Calculated properties

- freestanding (010)-oriented Hf₀.₅Zr₀.₅O₂ thin film 6 cation layers thick, cut from the ferroelectric orthorhombic Pca2_1 phase, polar axis c, Hf and Zr in alternate planes, in-plane lattice relaxed, with areas as cut, bare: one-shot HSE06 on r²SCAN+rVV10 orbitals and geometries (remark: not checked against measurements; the k-mesh can miss a band edge) ionisation energy (mean of both faces) 8.20 eV, electron affinity (mean of both faces) 2.87 eV, calculated band gap (counting any surface states) 5.33 eV
- freestanding (110)-oriented monoclinic ZrO₂ (P21/c) thin film with a thickness of 8 cation layers, NH substituted for O on both faces, 1 per face per 39 Å² cell: HSE06 on r²SCAN+rVV10 geometries (remark: not checked against measurements; sensitive to the arrangement of H; the k-mesh can miss a band edge) ionisation energy (mean of both faces) 6.05 eV, electron affinity (mean of both faces) 1.24 eV, calculated band gap (counting any surface states) 4.81 eV
- freestanding (010)-oriented monoclinic HfO₂ (P21/c) thin film with a thickness of 8 cation layers, adsorbate-free: one-shot HSE06 on r²SCAN+rVV10 orbitals and geometries (remark: this method missed its lab check; the k-mesh can miss a band edge) ionisation energy (from the bulk band edge, mean of both faces) 8.99 eV